Simulation summary

crystal; space group; functional; result
La2YScP4; P2/m, no. 10; r2SCAN; "elastic constant (C44) 63.6 GPa; elastic constant (C55) 64.8 GPa; elastic constant (C66) 53.4 GPa; elastic constant (C15) -15.0 GPa; elastic constant (C25) 15.6 GPa; elastic constant (C35) 0.9 GPa"
Nb4ZnC2; Cmcm, no. 63; r2SCAN; "elastic constant (C11) 359 GPa; elastic constant (C12) 169 GPa; elastic constant (C13) 149 GPa; elastic constant (C22) 302 GPa; elastic constant (C23) 166 GPa; elastic constant (C33) 347 GPa"
Ba5AuBi2O; P4/mmm, no. 123; r2SCAN+rVV10; "elastic constant (C11) 66.7 GPa; elastic constant (C12) 20.3 GPa; elastic constant (C13) 18.4 GPa; elastic constant (C33) 63.6 GPa; elastic constant (C44) 11.0 GPa; elastic constant (C66) 23.2 GPa"
HoAl2; Fd-3m, no. 227; r2SCAN; "elastic constant (C11) 194 GPa; elastic constant (C12) 35.6 GPa; elastic constant (C44) 62.6 GPa"